Q: What does r²SCAN+rVV10 give for PuSbTe(101) surface [P4/nmm, tetragonal] (top layer Te, then Sb)?
A: The isotropic surface stress f (tensile positive) is 1.1 N/m.

Task: estimate the r²SCAN with HSE06 band edges result for $\mathrm{O_{F}}$ in α-lithium aluminum hexafluoride (site 4a at 0.01 0.41 0.66).
Answer: zero-phonon line (ZPL) for electron capture at q = 0 6.20 eV, Franck–Condon shift for electron capture at charge 0 2.32 eV, mean phonon energy of the q → q − 1 electron-capture transition with q = 0 64 meV, lower limit of the Huang-Rhys parameter for electron capture at q = 0 36.1, classical activation energy for non-radiative electron capture by a centre of charge 0 1.63 eV and photoluminescence peak energy for radiative recombination of a conduction-band electron with the defect in charge state 0 3.88 eV

Task: estimate the r²SCAN with HSE06 band edges result for Er on C's site in 3C-SiC [F-43m] (in the growth that favours it most) (remark: further charges may be stable).
Answer: E$_{form}$ (E$_{F}$ at midgap) 9.92 eV

Q: What does r²SCAN with HSE06 band edges give for $\mathrm{V_{Zr}}$ in ordered Hf$_{0.5}$Zr$_{0.5}$O$_{2}$ [Cmmm, orthorhombic] (in the growth that favours it most)?
A: The E$_{form}$ (E$_{F}$ at midgap) is 2.47 eV.